Calculated properties

crystal	symmetry	case	theory	remark	result
Sr$_3$CaS$_4$	Cmmm	-	HSE06 hybrid DFT	-	formation energy -2.29 eV atom⁻¹
NpIr$_2$Si$_2$	P4/nmm	Zn$_\text{Si}$ (5-fold site), 25% Zn	optB88-vdW	not the ground state	mean density of states in a window of roughly ±0.4 eV centred on E$_F$ 1.540 states/eV per atom; electron spin polarization in an energy window around E$_F$ 63.62 %; total magnetic moment per cell 7.417 μB; maximum spin magnetic moment on a single atom 3.700 μB
YClBr2	C2/m	sheet, 3 layers	DFT-LDA	-	EA 3.99 eV
K$_4$NaAt$_5$(11-20)	R-3m	10.0 Å film	r2SCAN meta-GGA	-	EA 2.05 eV
haydeeite (MgH$_6$Cu$_3$O$_6$Cl$_2$)	-	Cl$_\text{i}^{0}$, 36-atom cell, from the pure elements	WC	doubtful: it includes the strain energy of another functional's geometry	formation energy E$_f$ 0.43 eV
ZnN$_6$	C2	As$_\text{Zn}$, 1 in 4	r2SCAN meta-GGA	-	total magnetic moment per cell 1 μB; maximum spin magnetic moment on a single atom 0.253 μB
LaRh$_2$Si$_2$N(100)	I4/mmm	6.0 Å film	DFT (PBEsol)	-	mean density of states in a window of roughly ±0.2 eV centred on E$_F$ 0.606 states/eV per atom
Ta$_5$NbW$_6$(001)	Immm	13.6 Å film	DFT-LDA	-	mean density of states in a window of roughly ±0.2 eV centred on E$_F$ 0.813 states/eV per atom
Fe5Co2Pt2Ni	P4mm	(110) surface, 7.6 Å film	r2SCAN meta-GGA	doubtful	electron spin polarization in an energy window around E$_F$ -57.97 %
CaNiGe	P4/nmm	In$_\text{Ge}$, 1 in 8	r²SCAN+rVV10	-	mean density of states in a window of roughly ±0.4 eV centred on E$_F$ 0.649 states/eV per atom
CdSiP2	I-42d	Ge substituting for Si, 1 in 8	DFT (PBEsol)	-	substitutional energy 0.46 eV
Ga5P2As3	Imm2	-	r2SCAN meta-GGA	-	effective mass of electrons 0.08 m_e